Simulation summary

Calculations on 4H-SiC (P63mc) with Al on 0.781% of the C sites (3.8×10²⁰ cm⁻³) (periodic array of neutral dopants, site beside 4 Si (quasi-cubic), at the undoped r2SCAN lattice, site symmetry 3m, no spin-orbit coupling) with r²SCAN (remark: not checked against measurements; another form is close in energy, and other methods may prefer it) yield a calculated mean energy of the minority-spin impurity band in the gap (above the valence band edge) of 1.19 eV, a calculated bottom of the minority-spin impurity band in the gap (above the valence band edge) of 0.96 eV, a calculated top of the minority-spin impurity band in the gap (above the valence band edge) of 1.49 eV, a filling of the minority-spin impurity band in the gap of 67 %, a share on Al of the minority-spin impurity band in the gap of 20 % and a share on Al's neighbors of the minority-spin impurity band in the gap of 31 %.
With r²SCAN, we obtain for AlN (P63mc) with Sn on 6.25% of the Al sites (3.0×10²¹ cm⁻³) (periodic array of neutral dopants, at the undoped r2SCAN lattice, no spin-orbit coupling) (remark: not checked against measurements; its carriers are neither clearly free nor bound) a calculated mean energy of the minority-spin impurity band in the gap (above the valence band edge) of 4.66 eV, a calculated bottom of the minority-spin impurity band in the gap (above the valence band edge) of 3.89 eV, a calculated top of the minority-spin impurity band in the gap (above the valence band edge) of 5.02 eV, a filling of the minority-spin impurity band in the gap of 3 %, a share on Sn of the minority-spin impurity band in the gap of 30 % and a share on Sn's neighbors of the minority-spin impurity band in the gap of 53 %.
Calculations on crystalline silicon (Fd-3m) with 7.7×10²⁰ cm⁻³ of magnesium impurities occupying 1.56% of the lattice sites (periodically repeated neutral dopants, lattice constants fixed at the undoped r2SCAN values, no SOC) with HSE06 on r2SCAN geometries (remark: not checked against measurements; its carriers are neither clearly free nor bound; the valence band edge is ill-defined) yield a calculated mean energy of the minority-spin impurity band in the gap (above the valence band edge) of 0.61 eV, a calculated bottom of the minority-spin impurity band in the gap (above the valence band edge) of 0.43 eV, a calculated top of the minority-spin impurity band in the gap (above the valence band edge) of 0.73 eV, a filling of the minority-spin impurity band in the gap of 0.0 %, a share on Mg of the minority-spin impurity band in the gap of 6 % and a share on Mg's neighbors of the minority-spin impurity band in the gap of 38 %.
With LAK on r2SCAN+rVV10 geometries, we obtain for N-doped γ-InSe (space group R3m), 2% N on the Se sublattice, 3.4×10²⁰ cm⁻³ (layered bulk, q = 0 dopants in a periodic supercell, site adjacent to 3 In on the −z side of its layer, cell fixed at the host r2SCAN+rVV10 lattice, dopant site 3m, spin-orbit coupling not included) (remark: not checked against measurements; another form is close in energy, and other methods may prefer it; its carriers are neither clearly free nor bound; the valence band edge is ill-defined) a calculated mean energy of the minority-spin impurity band in the gap (above the valence band edge) of 0.17 eV, a calculated bottom of the minority-spin impurity band in the gap (above the valence band edge) of 0.11 eV, a calculated top of the minority-spin impurity band in the gap (above the valence band edge) of 0.24 eV, a filling of the minority-spin impurity band in the gap of 1 %, a share on N of the minority-spin impurity band in the gap of 37 % and a share on N's neighbors of the minority-spin impurity band in the gap of 9 %.